We ran SCAN on HgAl$_4$As$_4$Se (space group R3m, no. 160) (remark: doubtful: it includes the strain energy of another functional's geometry) and found that its formation energy is -0.53 eV per atom.
We ran DFT-r2SCAN on TiV$_2$Mo intermetallic (space group Immm, no. 71) (using the TiV$_2$Cr cell parameters) and found that its bulk modulus is 237 GPa.